First-principles data

* solid Pt(C9H12F6NO2)2 (C9H12F6NO2 has SMILES COCCN=C(C)CC([O-])(C(F)(F)F)C(F)(F)F), molecular crystal, P-1, Z = 1 per primitive cell, hypothetical packing taken from the Pd analogue: rev-vdW-DF2 (remark: this method missed its lab check on differences between like compounds; probably too high, as the crystal has no thermal expansion or disorder) entropy change on sublimation at 298 K and 1 bar 268 J/(mol K)
* solid Bi2(Et)4Te, molecular crystal, space group P43212, 4 formula units per primitive cell: rev-vdW-DF2 (remark: this method missed its lab check on differences between like compounds; probably too high, as the crystal has no thermal expansion or disorder; a very soft mode may overstate the entropy and pressure) entropy change on sublimation at 298 K and 1 bar 257 J/(mol K)
* solid Mg(C8H20N2)(hfac)2 (C8H20N2 has SMILES CCN(CC)CCN(C)C), molecular solid, space group P21/c, 4 f.u. per primitive cell, ordered approximation to the disordered crystal: rev-vdW-DF2 (remark: this method missed its lab check on differences between like compounds; probably too high, as the crystal has no thermal expansion or disorder) entropy change on sublimation at 298 K and 1 bar 258 J/(mol K)
* solid Au(C9H18N2)(hmds) (C9H18N2 has SMILES CC(C)N1[C-]=[N+](C(C)C)CC1), crystalline molecular solid, C2/c symmetry, primitive-cell Z = 2: rev-vdW-DF2 (remark: this method missed its lab check on differences between like compounds; probably too high, as the crystal has no thermal expansion or disorder) entropy change on sublimation at 298 K and 1 bar 272 J/(mol K)